First-principles data

At the r²SCAN+rVV10 with HSE06 band edges level, the monoclinic As2S3(010)/GaSe(0001) [P6_3/mmc] heterointerface shows a valence band discontinuity ΔE_v (positive if higher in the film) of -0.779 eV and a conduction band discontinuity ΔE_c (positive if higher in the film) of 0.132 eV. According to r²SCAN+rVV10 with HSE06 band edges, the cubic PbSe(110)/rhombohedral LaAlO3(11-20) heterointerface has a valence band discontinuity ΔE_v (positive if higher in the film) of 2.67 eV and a conduction band discontinuity ΔE_c (positive if higher in the film) of -2.26 eV.